Calculations on a neutral Sb-on-S antisite (site 3 of 4) in a sheet of Sb6S4Se2Te3 (30-atom cell) with GAM (remark: doubtful) yield an electron work function of 4.79 eV. Calculations on vanadium replacing W (site 2 of 3) in Ta3W3C2N4 [P3m1, #156] (doped with 16.7% vanadium) with rev-vdW-DF2 yield a DOS within ~0.4 eV of EF of 0.205 states/eV per atom.